Within DFT (PBEsol), a two-dimensional (2D) nanosheet of GeSSe is found to have a calculated electronic band gap of 0.0 eV. BaSrY2O5 (P-1) (-0.75% biaxial strain in the (001) plane) was studied in r2SCAN meta-GGA, where its longest Y bond length in the first coordination shell equals 2.428 angstrom and its ε⊥ (normal to the (001) plane) equals 0.735 %. calcium metastannate (P4/mbm) (in the unit cell of CaZrO3) was studied in DFT (PBEsol), where its CBM effective mass equals 0.27 m0. Within MACE-MPA-0 (machine-learned potential), MgTaCo4Ga2 (P4/mmm) is found to have an arithmetic mean of the Voigt and Reuss shear moduli of 77.83 GPa, an E_Hill of 201.5 GPa, a C11 of 299.6 GPa, a C12 of 64.95 GPa, a C13 of 128.9 GPa and a C33 of 223.8 GPa. Pb3ZnSSe3 (Cm) was studied in DFT (PBEsol), where its arithmetic mean of the Voigt and Reuss shear moduli equals 14.24 GPa, its E_Hill equals 37.07 GPa, its VRH Poisson's ratio equals 0.302, its isotropic aggregate VP equals 2.611 km/s and its shear sound speed (polycrystalline) equals 1.391 km/s. Fe6C3N2 (R-3m) was studied in DFT (PBEsol), where its K0 equals 290 GPa. Bi2AsSeCl (I-4m2) was studied in PET-OMat-S (machine-learned potential) (remark: without LO-TO splitting), where its highest-frequency Γ mode without LO–TO splitting equals 206 cm⁻¹. Within DFT (PBEsol), RbLiSe (P4/nmm) (-1.2% strain applied along the [100] axis) is found to have a volume per atom of 26 Å^3/atom.